Calculated properties

[PET-OMat-S (machine-learned potential)] Nb4Cr4Sn (No. 44): S-wave velocity of the polycrystalline material = 2.630 km s⁻¹, Debye characteristic temperature from elastic data = 351.5 K
[SevenNet-l3i5 (machine-learned potential)] Al5GaP2As4 (No. 5): S-wave velocity of the polycrystalline material = 2.460 km s⁻¹, Debye characteristic temperature from elastic data = 314.9 K
[PBEsol] AcCN2F (No. 11): S-wave velocity of the polycrystalline material = 2.298 km s⁻¹, Debye characteristic temperature from elastic data = 315.5 K
[EAM (force field)] CoPt2Cu4 (P1): S-wave velocity of the polycrystalline material = 1.902 km s⁻¹, Debye characteristic temperature from elastic data = 278.8 K
[PET-OMat-S (machine-learned potential)] PtZn5Co3 (No. 44): S-wave velocity of the polycrystalline material = 2.166 km s⁻¹, Debye characteristic temperature from elastic data = 308.2 K
[PET-MAD-S 1.6 (machine-learned potential)] Au7Cd2Ag (No. 8): S-wave velocity of the polycrystalline material = 1.154 km s⁻¹, Debye characteristic temperature from elastic data = 148.3 K
[PET-OMat-S (machine-learned potential)] Mo12Sn3Pb (No. 202): S-wave velocity of the polycrystalline material = 3.030 km s⁻¹, Debye characteristic temperature from elastic data = 393.0 K
[PET-OMat-S (machine-learned potential)] Hf2TiSiGe (No. 26): S-wave velocity of the polycrystalline material = 2.920 km s⁻¹, Debye characteristic temperature from elastic data = 370.8 K